{"compound": "La3Al2Sn2", "space_group": "Immm", "system": "(010) surface, 11.4 Å film", "method": "HSE06", "work function φ [eV]": 3.48}
{"compound": "CdCu2GeSSe3(010) surface", "space_group": "Cm, No. 8", "system": "8.0 Å thin film", "method": "r2SCAN", "γ_surf [J m⁻²]": 0.53}